First-principles data

Formula; System; Functional; Remark; p-projected spin magnetization within the atom's PAW sphere [electrons]
m-HfO2; Ru incorporated on the Hf sublattice (Ru_Hf), charge +1, spin 3/2, about C1 symmetry, nucleus: O with 1 Ru at 2.06 Å and 3 Hf at 2.18 to 2.31 Å, 2.06 Å from the atom with the most spin; hybrid DFT (HSE06); -; 0.053
monoclinic Ga2O3; complex formed by C incorporated on the O sublattice and an interstitial H atom (C_O–H_i), charge 0, spin 1/2, on the O site with 3 Ga at a mean 1.91 Å, about Cs symmetry, nucleus: O with 3 Ga at 1.83 to 1.97 Å, 3.03 Å from the atom with the most spin, mean of 2 alike; hybrid DFT (HSE06); this charge is never the stable one; 0.036